DFT results

At the r2SCAN+rVV10+SOC level, ordered HfS1.4Se0.6 (space group Cm) (remark: doubtful) shows an average electron effective mass of 0.58 m_0. At the HSE12 level, Zn3Cd3S4Se2 (space group C2) shows an average electron effective mass of 0.17 m_0.